Calculated properties

BaPtGaSnGe [Amm2, No. 38] (2/2 superlattice) was studied in MACE-MPA-0 (machine-learned potential), where its shear modulus (VRH average) equals 30.35 GPa, its E_Hill equals 78.40 GPa, its Voigt-Reuss-Hill Poisson ratio ν_VRH equals 0.292, its aggregate compressional wave velocity V_P equals 3.550 km s⁻¹, its polycrystalline transverse sound velocity equals 1.925 km s⁻¹ and its Θ_D (elastic) equals 221.5 K.